Calculated properties

[BEEF-vdW] Ni2Ge (nickel germanide) (P63/mmc), gallium dopant on a germanium site, 1 in every 12 substituted: density of states within about 0.4 eV of the Fermi energy = 0.605 states/eV per atom
[HSE06 hybrid DFT] Mg2Nb2O7 (magnesium niobium oxide) (C2/m), (110)-oriented surface, 5.2 Å thin film: computed minimum direct energy gap = 5.377 eV